Simulation summary

IrBr3 (space group C2/m) | rev-vdW-DF2 | formation enthalpy -0.54 eV/atom [observed: formation enthalpy = -177.8 kJ/mol (298.15 K)]
Hf2TaMoSi2 (space group Pmn21), (100) surface, 5.3 Å film | DFT (r2SCAN) | density of states within about 0.2 eV of the Fermi energy 0.789 states/eV per atom
chalcopyrite AgInS2 (space group I-42d), point defect Se_In, 1 in every 8 substituted | DFT (r2SCAN) | net magnetic moment of the simulation cell (spin only) 1 Bohr magnetons | maximum spin magnetic moment on a single atom 0.244 Bohr magnetons
RuRhCoAl (space group P3m1), point defect Al_Rh[0], supercell of 36 atoms | hybrid DFT (HSE06) (remark: doubtful) | net magnetic moment of the simulation cell (spin only) 27.25 Bohr magnetons
PdAgF4 (space group P2_1/c), point defect Pd_i[0], 24-atom cell, chemical potentials of the pure elements | r²SCAN-L (remark: doubtful: it includes the strain energy of another functional's geometry) | formation energy E_f 1.33 eV
PtNi2Cu3 (space group Pm) | DFT (PBEsol) | average volume per atom 11.7 A^3/atom
ZrTiSnS6 (space group R3) | rVV10 | lowest ω_opt(Γ) (< 0 if imaginary) 46.90 cm⁻¹
BaZn2Ga6 (space group P4/mmm) | PBEsol+D3(BJ) (remark: doubtful) | density of states within about 0.4 eV of the Fermi energy 0.348 states/eV per atom
Rh4Cu5 (space group I4/mmm), point defect N_i[0], 27-atom supercell, Rh-rich conditions | MS1 (remark: doubtful: it includes the strain energy of another functional's geometry) | formation energy E_f 1.63 eV
Hf2Sn2S7Se (space group P3m1), point defect V_Sn[0] (next to 3 S and 3 Se), 36-atom cell, chemical potentials of the pure elements | HSE06+D3(BJ) (remark: doubtful: it includes the strain energy of another functional's geometry) | formation energy E_f 3.21 eV
TaMnB4 (space group P6/mmm), point defect V_B[0], supercell of 48 atoms | DFT (r2SCAN) (remark: doubtful) | net magnetic moment of the simulation cell (spin only) 1.187 Bohr magnetons
Y3Ni2AuIn3 (space group P-62m) | DFT (r2SCAN) | density of states within about 0.2 eV of the Fermi energy 0.605 states/eV per atom
CsCuF3 (space group P4/mbm), (101)-oriented surface, 8.4-Å-thick slab | CHGNet 0.3.0 (machine-learned potential) | surface energy 0.21 J/m²
ScZr6N8 (space group Fm-3m), neutral N vacancy (5-fold site), 30-atom cell, from the pure elements | DFT (r2SCAN) | formation energy E_f 3.67 eV
TaRuCoZn (space group F-43m) | DFT (PBEsol) | compression modulus 241 GPa
Sc4RuZnGa2 (space group R-3m) | DFT (r2SCAN) | average volume per atom 17.9 A^3/atom
CaH2F4 (space group Fddd), (010)-oriented surface, 10.1-Å-thick slab | DFT (r2SCAN) | calculated energy gap 8.06 eV
YSc2Pd4Zn (space group R-3m), point defect La_Y, 1 in every 4 substituted | DFT (r2SCAN) | energy of substitution 0.43 eV
Tl2CdGeS4 (space group I-42m), (001)-oriented surface, 13.0-Å-thick slab | DFT (PBEsol) | calculated energy gap 0.00 eV
Nb2Co3Zn2 (space group R-3m), (10-11)-oriented surface, 10.7-Å-thick slab | DFT (PBEsol) | total magnetic moment per atom 0.00 μB/atom
YMnGe (space group P4/nmm), (001)-oriented surface, 14.3-Å-thick slab | hybrid DFT (HSE06) | total magnetic moment per atom 1.23 μB/atom
MnAl (space group Pm-3m) | DFT (PBEsol) | density of states within about 0.4 eV of the Fermi energy 0.975 states/eV per atom | spin polarization around the Fermi energy -76.45 % | maximum spin magnetic moment on a single atom 1.847 Bohr magnetons [observed: MnAl (τ, P4/mmm): ordered moment = 1.94 μB (for Mn)]
HfCuSn (space group I4/mmm), point defect Pb_Sn, 1 in every 10 substituted | DFT (r2SCAN) | length of lattice vector a 4.022 Å | c-axis length 13.93 Å | ⟨d⟩ from the doped site to its 9 NNs 2.844 Å | lattice volume change on a per-atom basis 0.562 %
Ag15InSn4 (space group P4/mmm), point defect V_Sn[0] (site 1 of 2), supercell of 40 atoms | DFT (r2SCAN) | mean outward displacement of first-shell atoms from the defect site -0.052 Å | maximum host-atom displacement 0.147 Å
La2RhAs2 (space group P6_3/mmc), (11-20)-oriented surface, 6.4-Å-thick slab | PET-MAD-S 1.6 (machine-learned potential) | surface energy 1.17 J/m²
Sr3GeN3 (space group R-3) | r²SCAN+D3(BJ) | calculated width of the largest electronic gap close to E_F 0.671 eV | calculated occupied-unoccupied gap 0.461 eV
RhAu2Zn3 (space group P4/mmm) | DFT (r2SCAN) | formation enthalpy -0.32 eV/atom
Y2Si2O7 (space group P21/m), Se substituting for Si (site 2 of 2), 1 in 8 | hybrid DFT (HSE06) | energy of substitution 7.00 eV
CaNi2P2O8 (space group R-3), point defect Sr_Ca, 1 in every 4 substituted | DFT (PBEsol) | energy of substitution -0.63 eV
Mg5Zn3O8 (space group P3m1) | HSEsol | calculated width of the largest electronic gap close to E_F 3.460 eV | calculated occupied-unoccupied gap 3.460 eV
MgCd2ZnO4 (space group P3m1), point defect Cd_Mg[0] (site 2 of 2), supercell of 48 atoms | DFT (r2SCAN) | calculated width of the largest electronic gap close to E_F 0.250 eV | calculated occupied-unoccupied gap 0.250 eV
V5RhPt4 (space group P4/mmm), (110)-oriented surface, 3.8-Å-thick slab | DFT (PBEsol) | calculated energy gap 0.00 eV